DFT results

Hf2Fe3As2 (hafnium iron arsenide) in R3m by r2SCAN meta-GGA -> CBM effective mass 0.95 m_0
Mg1 S2 Se2 Sr3 in P4mm, (4,4) superlattice by SCAN+rVV10 (remark: doubtful: the result may have an error that comes from the set-up or the analysis) -> CBM effective mass 0.45 m_0
K6OSeS in P-3m1, 2 + 2 superlattice by r2SCAN meta-GGA -> CBM effective mass 0.36 m_0
Rb2SrCaAs2 in P-4m2 by r2SCAN meta-GGA -> CBM effective mass 0.25 m_0
Ba1 S2 Sr2 Te1 in Cc by HSE06 hybrid DFT (remark: doubtful) -> CBM effective mass 0.41 m_0
Au1 La2 Li1 O2 S2 in P-4m2 by vdW-DF2 -> CBM effective mass 0.33 m_0
SnS2 (tin disulfide) in I-42d by HSE06 hybrid DFT -> CBM effective mass 0.40 m_0
Li2 Rb1 Se1 Te1 Tl1 in Pm, (4,4) superlattice by r2SCAN meta-GGA -> CBM effective mass 0.48 m_0
Ge2 Se1 Te1 in Pm by mTASK (remark: doubtful) -> CBM effective mass 0.22 m_0
NaLiTa2O6 in R3, 2 + 2 superlattice by WC -> CBM effective mass 0.75 m_0
P2 Ru2 S1 Se1 in P-1, (4,4) superlattice by DFT (PBEsol) -> CBM effective mass 1.34 m_0
TiGeO4 in I41/a by r2SCAN meta-GGA (remark: doubtful) -> CBM effective mass 3.21 m_0
IrSnSe (iridium tin selenide) in P2_1/c by r2SCAN+SOC -> CBM effective mass 1.84 m_0
As1 Ca1 P1 Rb2 Sr1 in Pmm2, (1,1) superlattice by r2SCAN meta-GGA -> CBM effective mass 0.27 m_0
H1 K1 O3 S1 in P-1 by r2SCAN meta-GGA -> CBM effective mass 1.51 m_0
C2 Cu2 N2 S1 Se1 in P3m1, (1,1) superlattice by r2SCAN meta-GGA (remark: doubtful) -> CBM effective mass 1.02 m_0